Relaxed structures from a DFT study of interstitial H in amorphous Ga-Sn-Zn oxide (Ga:Sn:Zn = 1:2:4)

They can include metastable forms and reference structures, such as a clean host or a free molecule. Learned potentials proposed many of the starting structures, and made any amorphous part.

A periodic cell (Ga10HO95Sn20Zn40, charge +1), relaxed in HSE06:
166
Lattice="12.6752 0 0 0 12.6752 0 0 0 12.6752" pbc="T T T"
O 1.739 9.019 0.112
O 11.984 1.378 0.174
O 5.037 6.019 0.15
Ga 8.71 12.551 0.229
O 8.937 1.649 0.283
Zn 5.614 11.538 0.315
O 6.452 8.783 0.51
Sn 8.365 8.292 0.614
O 4.296 0.451 0.687
O 5.877 3.005 0.8
O 0.449 3.78 0.829
O 12.315 10.699 0.903
Zn 2.46 3.757 1.026
Ga 7.727 2.779 1.09
O 2.377 5.754 1.199
Zn 2.464 12.438 1.185
O 10.2 8.733 1.354
O 10.822 5.512 1.466
Sn 0.229 5.761 1.484
Ga 4.073 6.465 1.638
Ga 12.559 2.197 1.679
Zn 10.542 10.732 1.673
O 8.696 11.494 1.726
Zn 2.21 9.249 1.921
O 6.867 0.921 2.078
O 1.344 1.172 2.119
Sn 5.051 1.753 2.104
O 3.89 8.225 2.224
Zn 5.678 9.085 2.21
O 8.325 7.208 2.399
O 5.761 11.055 2.374
O 3.4 2.936 2.584
O 12.449 7.402 2.626
O 2.531 11.102 2.554
O 8.497 3.394 2.66
Zn 10.274 4.19 2.911
Sn 10.369 7.34 2.902
O 5.093 5.724 2.968
O 11.59 2.644 3.151
Sn 7.454 12.015 3.192
O 10.947 11.778 3.329
Zn 6.86 6.361 3.45
O 0.813 5.199 3.481
Zn 4.192 11.306 3.586
O 4.112 0.613 3.685
Sn 2.294 1.435 3.814
O 5.771 2.724 3.843
O 1.653 8.909 3.815
Zn 10.596 0.967 3.86
Zn 4.451 4.226 3.873
O 5.975 8.304 3.986
O 10.453 5.747 4.083
O 8.279 10.296 4.067
Zn 1.152 10.797 4.052
O 8.647 0.77 4.297
Sn 1.029 7.072 4.281
Zn 3.848 8.454 4.316
Sn 7.747 2.983 4.447
O 10.61 8.659 4.364
Zn 0.228 3.678 4.573
Sn 10.355 10.53 4.712
O 1.424 12.611 4.81
O 7.359 5.014 4.879
O 6.476 12.216 5.019
O 2.015 2.874 5.075
O 2.94 6.912 5.077
Zn 5.345 1.153 5.206
O 3.857 10.271 5.201
O 9.537 3.35 5.297
Sn 7.216 9.099 5.281
Zn 9.262 5.352 5.507
O 12.286 10.644 5.53
O 11.483 1.104 5.569
O 8.334 7.522 5.753
O 4.202 4.663 5.887
H 3.317 4.279 5.98
O 0.061 7.121 5.961
O 6.991 2.1 6.08
Sn 8.007 0.102 6.272
O 12.126 3.737 6.314
O 9.345 11.187 6.306
Sn 0.113 12.547 6.424
Ga 10.585 2.443 6.525
Zn 7.026 6.299 6.581
Ga 3.944 6.516 6.589
Zn 11.871 5.647 6.724
O 5.485 7.525 6.71
Zn 0.013 8.97 6.698
O 4.382 1.826 6.798
Zn 5.668 3.446 6.859
O 6.733 9.981 6.907
Zn 2.522 2.265 6.954
Sn 3.222 10.601 7.037
O 9.329 1.214 7.27
O 9.976 5.675 7.322
O 1.898 9.037 7.252
Zn 9.571 7.654 7.383
O 1.598 11.654 7.427
O 0.852 1.458 7.497
O 6.278 5.038 7.733
O 11.081 8.79 7.859
Zn 10.3 10.565 7.917
O 11.647 11.973 7.991
O 6.988 0.08 8.074
O 4.184 11.967 8.14
O 2.125 3.817 8.159
Sn 0.21 3.142 8.312
O 3.241 6.632 8.267
Sn 6.215 8.738 8.408
O 4.211 9.407 8.434
O 10.883 2.853 8.453
O 8.005 7.815 8.489
Sn 5.036 1.024 8.582
Zn 8.181 2.048 8.557
O 12.346 5.102 8.662
O 6.285 2.591 8.758
Zn 1.609 5.66 8.964
Sn 2.505 8.444 9.101
Sn 10.361 4.818 9.231
Zn 0.711 11.607 9.199
Zn 10.55 0.313 9.347
Ga 6.741 4.315 9.31
O 8.534 3.921 9.461
O 9.338 11.141 9.546
O 3.593 1.873 9.746
O 0.901 7.412 9.652
Zn 11.712 7.918 9.702
O 6.462 10.297 9.725
Zn 4.613 11.001 9.845
O 2.016 10.283 9.934
O 10.252 6.641 9.996
Sn 7.47 12.004 9.979
O 8.813 1.01 10.137
O 5.901 7.605 10.067
Zn 4.414 6.256 10.165
O 0.77 2.86 10.252
Ga 2.572 3.335 10.273
Zn 8.496 7.569 10.318
O 5.535 0.201 10.362
O 12.212 12.587 10.376
O 2.709 5.171 10.586
O 5.761 4.815 10.704
O 3.359 7.887 10.88
O 11.641 9.441 10.945
O 10.659 3.976 11.145
Ga 10.046 10.286 11.052
Zn 9.057 2.699 11.261
Zn 4.156 1.211 11.536
O 8.722 9.161 11.519
Zn 5.254 8.657 11.564
Zn 12.253 3.022 11.688
Zn 1.866 6.869 11.681
Ga 2.447 10.31 11.73
O 4.325 10.484 11.801
O 7.291 11.869 11.998
O 3.245 2.954 12.111
O 8.417 6.663 12.141
O 10.254 11.723 12.224
O 1.722 12.005 12.158
Zn 4.764 4.132 12.263
Zn 6.854 5.565 12.274
Sn 12.339 12.168 12.261
O 8.164 4.093 12.503
Zn 9.82 5.261 12.471
O 0.117 6.819 12.494
Zn 12.418 8.819 12.671

A periodic cell (Ga10HO95Sn20Zn40, charge -1), relaxed in r2SCAN:
166
Lattice="12.6752 0 0 0 12.6752 0 0 0 12.6752" pbc="T T T"
O 11.925 1.267 0.086
O 4.974 6.022 0.204
O 1.726 8.897 0.202
Ga 8.704 12.499 0.225
O 8.942 1.599 0.293
Zn 5.593 11.518 0.325
Zn 12.376 8.777 0.381
O 0.387 3.675 0.515
O 6.367 8.876 0.5
Sn 8.262 8.306 0.578
O 4.285 0.444 0.672
O 5.836 3.016 0.714
Ga 7.685 2.734 1.043
Zn 2.347 3.707 1.022
O 2.309 5.755 1.109
O 12.33 10.708 1.089
O 10.704 5.398 1.213
Sn 0.063 5.667 1.187
Zn 2.451 12.429 1.157
O 10.068 8.824 1.298
Ga 12.484 2.193 1.55
Ga 4.012 6.43 1.719
Zn 10.482 10.743 1.719
O 8.622 11.466 1.732
O 6.833 0.943 2.042
O 1.307 1.211 2.025
O 12.305 7.469 2.027
Zn 2.156 9.185 2.04
Sn 5.019 1.81 2.082
Zn 5.625 9.096 2.228
O 3.871 8.198 2.307
O 8.28 7.21 2.37
O 5.717 11.063 2.378
O 2.514 11.095 2.522
O 3.374 2.989 2.551
O 8.391 3.462 2.597
Zn 10.19 4.201 2.708
Sn 10.372 7.39 2.787
O 11.356 2.532 2.948
O 0.455 4.51 2.931
O 5.057 5.677 3.017
Sn 7.405 12.024 3.197
O 10.877 11.789 3.346
H 1.116 5.062 3.405
Zn 6.84 6.348 3.473
O 4.08 0.656 3.643
Zn 4.132 11.349 3.576
Sn 2.257 1.513 3.736
Zn 10.506 0.951 3.802
O 5.741 2.766 3.831
O 10.463 5.745 3.902
O 1.6 8.968 3.916
O 6.027 8.292 3.976
Zn 1.087 10.825 4.029
Zn 4.391 4.273 4.082
O 8.272 10.301 4.106
O 10.747 8.699 4.223
O 8.585 0.826 4.265
Sn 7.727 3.055 4.431
Zn 4.014 8.513 4.427
Zn 12.546 3.337 4.52
Sn 1.351 7.024 4.508
O 1.445 12.646 4.73
Sn 10.377 10.517 4.762
O 1.84 3.026 4.873
O 7.399 5.071 4.905
O 6.408 12.258 5.007
Zn 5.297 1.214 5.184
O 3.973 10.345 5.223
O 9.548 3.418 5.257
Sn 7.248 9.051 5.327
O 11.565 1.297 5.434
Zn 9.359 5.443 5.431
O 3.216 7.128 5.402
O 12.301 10.766 5.531
O 8.486 7.53 5.733
O 4.215 4.564 6.001
O 6.981 2.163 6.076
O 0.146 7.209 6.109
Sn 7.958 0.137 6.238
O 12.07 3.828 6.309
O 9.362 11.321 6.285
Sn 0.195 0.025 6.373
Ga 10.549 2.478 6.506
Zn 2.739 2.991 6.629
Ga 4.231 6.342 6.71
O 5.698 7.564 6.739
Zn 0.037 9.05 6.735
O 4.337 1.832 6.756
Zn 5.687 3.518 6.821
Zn 11.963 5.731 6.795
Zn 7.287 6.345 6.809
O 6.885 10.021 6.956
Sn 3.225 10.631 7.034
O 9.293 1.267 7.209
O 1.092 1.626 7.237
O 1.926 9.087 7.246
O 10.009 5.729 7.339
Zn 9.689 7.757 7.393
O 1.571 11.68 7.442
O 11 9.056 7.615
O 6.234 5.136 7.794
Zn 10.33 10.791 7.908
O 11.648 12.25 7.923
O 6.98 0.113 8.058
Sn 0.276 3.107 8.221
O 2.148 3.939 8.221
O 4.176 11.958 8.181
O 10.939 2.724 8.438
O 3.424 6.626 8.363
Sn 6.259 8.757 8.418
O 4.246 9.41 8.444
Sn 4.968 1.06 8.543
Zn 8.12 2.053 8.503
O 8.047 7.694 8.451
O 6.238 2.626 8.726
O 12.338 5.031 8.719
Zn 1.657 5.682 8.997
Sn 2.525 8.425 9.075
Sn 10.364 4.735 9.193
Zn 0.732 11.581 9.188
Zn 10.608 0.483 9.325
Ga 6.707 4.319 9.337
O 8.504 3.908 9.355
O 0.871 7.396 9.422
O 9.366 11.124 9.579
O 6.463 10.304 9.742
O 3.606 1.885 9.782
Zn 4.603 11.012 9.878
O 2 10.231 9.962
Sn 7.486 12.007 9.962
O 8.823 1.021 10.09
Zn 4.465 6.263 10.101
O 5.981 7.613 10.1
O 0.796 2.683 10.152
O 5.551 0.226 10.332
Ga 2.546 3.311 10.287
O 10.22 6.438 10.275
Zn 8.398 7.475 10.317
O 12.145 12.369 10.377
Zn 11.927 7.445 10.473
O 2.75 5.139 10.645
O 5.719 4.814 10.731
O 3.378 7.889 10.901
Ga 10.073 10.17 11.04
O 10.626 3.801 11.053
O 11.641 9.257 11.214
Zn 9.041 2.618 11.254
O 8.662 9.106 11.44
Zn 4.215 1.224 11.541
Zn 12.225 2.86 11.534
Zn 5.232 8.654 11.559
Ga 2.415 10.187 11.771
O 4.295 10.472 11.807
Zn 2.103 6.761 11.873
O 7.266 11.864 11.989
O 3.185 2.903 12.13
O 0.168 6.588 12.093
O 8.247 6.644 12.146
Zn 4.607 4.181 12.246
Zn 9.753 5.285 12.197
O 1.694 11.896 12.164
O 10.232 11.591 12.277
Sn 12.319 12.037 12.293
O 8.13 4.025 12.403
Zn 6.775 5.461 12.367

A periodic cell (Ga10HO95Sn20Zn40, charge -1), relaxed in HSE06:
166
Lattice="12.6752 0 0 0 12.6752 0 0 0 12.6752" pbc="T T T"
O 11.939 1.265 0.091
O 4.978 6.011 0.22
O 1.737 8.92 0.224
Ga 8.697 12.504 0.206
O 8.913 1.602 0.272
Zn 5.595 11.531 0.325
Zn 12.397 8.789 0.39
O 0.402 3.67 0.524
O 6.378 8.852 0.509
Sn 8.262 8.288 0.571
O 4.297 0.457 0.676
O 5.833 3.013 0.718
Ga 7.679 2.742 1.037
Zn 2.354 3.709 1.018
O 2.318 5.756 1.115
O 12.313 10.719 1.087
O 10.725 5.32 1.17
Sn 0.045 5.662 1.186
Zn 2.466 12.439 1.159
O 10.018 8.852 1.331
Ga 12.495 2.194 1.551
Ga 4.014 6.433 1.73
Zn 10.465 10.764 1.716
O 8.622 11.519 1.736
O 1.311 1.211 2.035
O 12.237 7.458 1.998
O 6.818 0.951 2.056
Sn 5.019 1.82 2.088
Zn 2.195 9.204 2.06
Zn 5.639 9.103 2.234
O 3.892 8.197 2.338
O 8.284 7.201 2.359
O 5.73 11.067 2.39
O 3.377 2.974 2.545
O 2.535 11.115 2.533
O 8.387 3.445 2.598
Zn 10.184 4.202 2.692
Sn 10.348 7.431 2.81
O 0.461 4.539 2.924
O 11.38 2.537 2.953
O 5.054 5.693 3.035
Sn 7.406 12.046 3.197
O 10.882 11.801 3.345
H 1.122 5.095 3.378
Zn 6.847 6.347 3.479
Zn 4.144 11.358 3.597
O 4.082 0.668 3.652
Sn 2.261 1.498 3.735
Zn 10.512 0.966 3.81
O 5.745 2.775 3.83
O 10.44 5.766 3.871
O 1.523 8.988 3.891
O 6.066 8.312 3.995
Zn 1.084 10.848 4.031
Zn 4.396 4.276 4.088
O 8.287 10.333 4.093
O 10.694 8.726 4.247
O 8.585 0.826 4.266
Sn 7.728 3.061 4.429
Zn 12.571 3.362 4.508
Sn 1.353 7.054 4.478
Zn 4.091 8.494 4.479
O 1.428 12.661 4.737
Sn 10.387 10.555 4.763
O 1.854 3.003 4.865
O 7.41 5.065 4.903
O 6.425 12.267 5.007
Zn 5.308 1.223 5.185
O 9.551 3.412 5.238
O 3.937 10.343 5.238
Sn 7.309 9.08 5.308
Zn 9.368 5.432 5.419
O 3.191 7.152 5.413
O 11.555 1.278 5.454
O 12.282 10.786 5.55
O 8.472 7.53 5.731
O 4.207 4.57 6.008
O 6.984 2.167 6.061
O 0.145 7.205 6.073
Sn 7.965 0.156 6.23
O 12.084 3.833 6.291
O 9.339 11.311 6.279
Sn 0.187 0.028 6.388
Ga 10.553 2.485 6.495
Zn 2.729 2.965 6.637
Ga 4.187 6.338 6.714
Zn 0.022 9.029 6.733
O 4.35 1.834 6.768
Zn 5.681 3.515 6.829
Zn 11.974 5.732 6.791
Zn 7.254 6.351 6.797
O 5.656 7.532 6.768
O 6.852 9.986 6.931
Sn 3.216 10.627 7.049
O 9.289 1.279 7.189
O 1.064 1.633 7.243
O 10.013 5.722 7.329
O 1.906 9.111 7.287
Zn 9.673 7.739 7.394
O 1.584 11.702 7.438
O 10.989 9.035 7.624
O 6.263 5.105 7.798
Zn 10.329 10.772 7.891
O 11.651 12.233 7.939
O 6.991 0.103 8.048
Sn 0.264 3.118 8.216
O 2.136 3.928 8.219
O 4.181 11.957 8.17
O 10.928 2.776 8.399
O 3.398 6.63 8.367
O 8.028 7.7 8.447
Sn 6.241 8.744 8.403
O 4.233 9.409 8.447
Sn 4.977 1.049 8.542
Zn 8.138 2.04 8.51
O 6.25 2.601 8.736
O 12.338 5.036 8.709
Zn 1.655 5.677 9.009
Sn 2.518 8.425 9.092
Sn 10.365 4.727 9.173
Zn 0.746 11.571 9.186
Ga 6.715 4.294 9.339
Zn 10.589 0.366 9.388
O 8.512 3.897 9.366
O 0.875 7.396 9.436
O 9.378 11.122 9.589
O 6.474 10.303 9.705
O 3.619 1.881 9.774
Zn 4.616 11.004 9.868
Sn 7.483 11.998 9.948
O 2.008 10.226 9.975
O 8.82 0.995 10.092
O 0.789 2.69 10.138
Zn 4.466 6.266 10.086
O 5.963 7.629 10.088
O 5.557 0.215 10.321
Ga 2.545 3.296 10.27
O 10.218 6.42 10.253
Zn 8.413 7.485 10.307
O 12.156 12.324 10.399
Zn 11.931 7.428 10.489
O 2.761 5.12 10.636
O 5.728 4.819 10.72
O 3.369 7.882 10.906
O 10.633 3.789 11.024
Ga 10.076 10.167 11.061
Zn 9.042 2.623 11.243
O 11.623 9.231 11.239
O 8.667 9.102 11.449
Zn 4.228 1.235 11.539
Zn 12.237 2.876 11.54
Zn 5.227 8.649 11.564
Ga 2.421 10.19 11.779
O 4.3 10.472 11.806
Zn 2.117 6.723 11.875
O 7.269 11.856 11.971
O 3.189 2.906 12.117
O 0.187 6.568 12.103
O 8.256 6.643 12.137
Zn 4.613 4.183 12.23
Zn 9.753 5.265 12.176
O 1.691 11.892 12.182
O 10.233 11.603 12.275
Sn 12.327 12.043 12.311
O 8.122 4.026 12.399
Zn 6.777 5.469 12.353

A periodic cell (Ga10HO95Sn20Zn40, charge -1), relaxed in r2SCAN:
166
Lattice="12.6752 0 0 0 12.6752 0 0 0 12.6752" pbc="T T T"
Zn 12.435 8.778 0.002
O 11.938 1.339 0.132
O 5.03 6.074 0.223
O 1.758 8.981 0.171
Ga 8.715 12.552 0.204
O 8.941 1.654 0.268
Zn 5.613 11.506 0.311
O 6.434 8.867 0.49
Sn 8.335 8.307 0.6
O 4.316 0.45 0.677
O 0.395 3.738 0.748
O 5.849 3.035 0.757
O 12.314 10.654 0.899
Zn 2.396 3.707 1.019
O 2.362 5.701 0.963
Ga 7.698 2.77 1.066
Zn 2.485 12.448 1.156
O 10.166 8.759 1.344
O 10.752 5.504 1.396
Sn 0.157 5.742 1.437
Ga 12.505 2.175 1.637
Ga 3.973 6.467 1.711
Zn 10.534 10.725 1.659
O 8.695 11.512 1.715
Zn 2.18 9.243 2.002
O 6.866 0.973 2.068
O 1.301 1.157 2.075
Sn 5.029 1.805 2.102
O 3.924 8.279 2.231
Zn 5.685 9.097 2.219
O 8.276 7.217 2.387
O 5.758 11.073 2.365
O 2.54 11.13 2.527
O 3.361 2.944 2.56
O 8.449 3.424 2.635
O 12.397 7.425 2.556
Zn 10.232 4.204 2.839
H 2.329 6.732 2.908
Sn 10.355 7.359 2.898
O 5.015 5.679 3.01
O 11.468 2.593 3.075
Sn 7.439 12.037 3.178
O 0.576 5.055 3.35
O 10.972 11.775 3.299
Zn 6.795 6.355 3.431
Zn 4.175 11.308 3.582
O 4.104 0.622 3.67
Zn 10.573 0.952 3.826
Sn 2.273 1.454 3.775
O 5.727 2.762 3.855
O 1.603 9.002 3.887
O 10.38 5.732 4.038
O 5.989 8.284 3.986
Zn 1.107 10.832 4.039
Zn 4.357 4.281 4.097
O 8.276 10.314 4.052
Sn 1.165 7.008 4.162
O 8.646 0.761 4.287
Sn 7.712 3.018 4.438
Zn 3.877 8.426 4.378
O 10.585 8.66 4.389
Zn 0.067 3.624 4.503
Sn 10.37 10.548 4.717
O 1.422 12.613 4.771
O 1.914 2.965 4.923
O 7.349 5.048 4.872
O 6.443 12.235 5.005
Zn 5.316 1.179 5.208
O 3.933 10.271 5.203
O 9.512 3.361 5.303
O 3.007 6.976 5.265
Sn 7.227 9.105 5.285
O 11.479 1.123 5.532
Zn 9.267 5.361 5.516
O 12.271 10.675 5.557
O 0.091 7.086 5.822
O 8.373 7.534 5.754
O 4.212 4.554 6.031
O 6.996 2.117 6.087
Sn 7.989 0.096 6.262
O 12.087 3.742 6.291
O 9.335 11.18 6.318
Sn 0.178 12.631 6.424
Ga 10.571 2.437 6.516
Zn 7.075 6.306 6.588
Zn 0.055 8.924 6.586
Zn 2.763 2.975 6.676
Zn 11.921 5.663 6.686
Ga 4.02 6.351 6.653
O 4.356 1.827 6.769
O 5.528 7.502 6.758
Zn 5.694 3.505 6.851
O 6.729 10.008 6.908
Sn 3.223 10.583 7.025
O 1.901 9.02 7.248
O 9.322 1.207 7.271
O 1.031 1.552 7.335
O 10.012 5.697 7.31
Zn 9.607 7.69 7.359
O 1.583 11.624 7.444
O 6.381 5.068 7.785
O 11.132 8.796 7.825
Zn 10.373 10.588 7.896
O 11.65 12.06 7.963
O 6.971 0.096 8.057
O 2.141 3.901 8.242
O 4.185 11.939 8.152
Sn 0.263 3.088 8.263
O 3.321 6.605 8.353
Sn 6.22 8.724 8.404
Zn 8.13 2.04 8.523
O 10.919 2.776 8.46
O 8.053 7.856 8.483
O 4.212 9.397 8.459
Sn 4.965 1.043 8.551
O 12.354 5.062 8.634
O 6.251 2.607 8.763
Zn 1.601 5.67 9.016
Sn 2.502 8.422 9.104
Sn 10.384 4.798 9.209
Zn 0.701 11.567 9.197
Zn 10.557 0.394 9.292
Ga 6.747 4.308 9.366
O 8.548 3.885 9.457
O 9.354 11.142 9.508
O 0.87 7.399 9.575
Zn 11.702 7.904 9.697
O 6.465 10.292 9.723
O 3.585 1.869 9.779
Zn 4.614 10.995 9.858
O 10.249 6.618 10.028
O 1.988 10.249 9.963
Sn 7.469 12.005 9.955
O 8.81 1.016 10.118
Zn 4.427 6.249 10.105
O 5.942 7.591 10.092
O 0.771 2.8 10.232
O 5.535 0.209 10.338
Ga 2.562 3.323 10.293
Zn 8.457 7.545 10.31
O 12.201 12.557 10.352
O 2.718 5.154 10.637
O 5.732 4.821 10.737
O 3.359 7.867 10.909
O 11.654 9.432 10.936
Ga 10.048 10.274 11.012
O 10.658 3.955 11.129
Zn 9.054 2.692 11.238
Zn 4.212 1.227 11.542
O 8.719 9.154 11.487
Zn 5.216 8.602 11.592
Zn 12.242 2.987 11.651
Zn 1.973 6.773 11.819
Ga 2.446 10.266 11.759
O 4.324 10.47 11.798
O 7.283 11.872 11.989
O 3.232 2.925 12.124
O 8.364 6.663 12.126
O 1.725 11.98 12.146
O 10.247 11.695 12.213
Sn 12.34 12.128 12.244
Zn 4.654 4.22 12.297
Zn 6.815 5.546 12.332
Zn 9.794 5.278 12.396
O 0.101 6.804 12.426
O 8.146 4.087 12.469

A periodic cell (Ga10HO95Sn20Zn40, charge -1), relaxed in HSE06:
166
Lattice="12.6752 0 0 0 12.6752 0 0 0 12.6752" pbc="T T T"
O 11.956 1.342 0.134
O 5.05 6.058 0.225
O 1.777 9.012 0.19
Ga 8.709 12.549 0.195
O 8.917 1.649 0.254
Zn 5.616 11.523 0.312
O 6.446 8.839 0.5
Sn 8.337 8.286 0.598
O 4.324 0.461 0.681
O 5.851 3.023 0.761
O 0.406 3.744 0.759
O 12.299 10.665 0.889
Zn 2.405 3.702 1.017
O 2.395 5.691 0.989
Ga 7.695 2.769 1.066
Zn 2.492 12.453 1.159
O 10.772 5.471 1.384
O 10.127 8.768 1.372
Sn 0.154 5.745 1.463
Ga 12.517 2.181 1.636
Ga 4.002 6.461 1.705
Zn 10.523 10.728 1.661
O 8.692 11.543 1.721
Zn 2.209 9.241 2.028
O 6.853 0.969 2.082
O 1.308 1.164 2.083
Sn 5.033 1.806 2.108
Zn 5.698 9.101 2.226
O 3.943 8.264 2.256
O 8.279 7.202 2.379
O 5.768 11.073 2.375
O 2.554 11.141 2.535
O 3.369 2.925 2.556
O 8.444 3.405 2.638
O 12.35 7.418 2.568
Zn 10.229 4.202 2.831
H 2.245 6.818 2.851
Sn 10.336 7.378 2.917
O 5.016 5.684 3.023
O 11.481 2.591 3.071
Sn 7.44 12.046 3.182
O 10.967 11.769 3.307
O 0.584 5.077 3.358
Zn 6.803 6.351 3.436
Zn 4.18 11.312 3.598
O 4.104 0.628 3.678
Zn 10.578 0.953 3.832
Sn 2.279 1.441 3.771
O 5.733 2.764 3.852
O 1.548 9.029 3.886
O 10.355 5.741 4.019
O 6.016 8.294 4.002
Zn 1.094 10.857 4.031
Zn 4.36 4.278 4.098
O 8.279 10.332 4.053
Sn 1.147 7.044 4.155
O 8.648 0.753 4.287
Sn 7.711 3.024 4.437
Zn 3.924 8.408 4.404
O 10.539 8.68 4.397
Zn 0.089 3.628 4.499
Sn 10.369 10.564 4.727
O 1.401 12.63 4.77
O 1.924 2.943 4.913
O 7.351 5.04 4.873
O 6.459 12.242 5.006
Zn 5.325 1.182 5.208
O 2.989 6.976 5.248
O 3.908 10.267 5.217
O 9.51 3.355 5.29
Sn 7.266 9.114 5.277
O 11.474 1.117 5.543
Zn 9.268 5.352 5.51
O 12.25 10.691 5.574
O 0.086 7.091 5.812
O 8.358 7.529 5.762
O 4.2 4.557 6.032
O 6.998 2.118 6.071
Sn 7.995 0.114 6.252
O 12.095 3.744 6.283
O 9.322 11.186 6.312
Sn 0.171 12.635 6.431
Ga 10.574 2.444 6.508
Ga 3.983 6.345 6.65
Zn 7.037 6.308 6.572
Zn 0.046 8.926 6.588
Zn 2.752 2.949 6.681
Zn 11.925 5.662 6.685
O 4.367 1.825 6.779
O 5.491 7.479 6.777
Zn 5.684 3.5 6.851
O 6.709 9.973 6.888
Sn 3.217 10.58 7.036
O 9.317 1.222 7.252
O 1.006 1.56 7.337
O 10.013 5.686 7.305
O 1.888 9.041 7.277
Zn 9.591 7.668 7.379
O 1.593 11.644 7.433
O 6.406 5.042 7.775
O 11.114 8.797 7.822
Zn 10.369 10.594 7.891
O 6.983 0.09 8.048
O 11.657 12.06 7.97
O 4.186 11.94 8.142
O 2.129 3.892 8.239
Sn 0.253 3.098 8.259
O 3.294 6.612 8.348
O 10.916 2.806 8.438
Sn 6.206 8.717 8.393
Sn 4.973 1.035 8.549
Zn 8.138 2.029 8.529
O 8.031 7.859 8.488
O 4.202 9.398 8.459
O 12.351 5.061 8.63
O 6.256 2.59 8.764
Zn 1.594 5.67 9.027
Sn 2.498 8.423 9.116
Sn 10.383 4.79 9.196
Zn 0.72 11.572 9.193
Zn 10.556 0.345 9.328
Ga 6.753 4.29 9.355
O 8.552 3.882 9.461
O 9.356 11.135 9.522
O 0.87 7.406 9.572
Zn 11.701 7.909 9.682
O 6.473 10.295 9.694
O 3.598 1.869 9.769
Zn 4.626 10.991 9.846
Sn 7.47 11.999 9.943
O 10.247 6.609 9.992
O 1.997 10.248 9.97
O 8.81 0.999 10.114
Zn 4.422 6.254 10.091
O 5.916 7.607 10.077
O 0.767 2.805 10.22
O 5.543 0.204 10.325
Ga 2.56 3.312 10.277
Zn 8.48 7.558 10.307
O 12.206 12.528 10.367
O 2.722 5.142 10.628
O 5.743 4.824 10.72
O 3.348 7.862 10.91
O 11.639 9.412 10.947
Ga 10.049 10.273 11.031
O 10.662 3.954 11.111
Zn 9.055 2.693 11.234
Zn 4.222 1.236 11.539
O 8.725 9.15 11.504
Zn 5.217 8.608 11.59
Zn 12.256 3.006 11.655
Zn 1.998 6.737 11.836
Ga 2.454 10.277 11.762
O 4.33 10.475 11.794
O 7.286 11.869 11.971
O 3.239 2.93 12.11
O 8.382 6.66 12.12
O 10.246 11.704 12.213
O 1.72 11.981 12.157
Zn 4.672 4.212 12.28
Zn 6.829 5.546 12.307
Sn 12.343 12.135 12.255
Zn 9.8 5.26 12.399
O 8.148 4.083 12.475
O 0.141 6.801 12.463
Zn 12.474 8.785 12.665
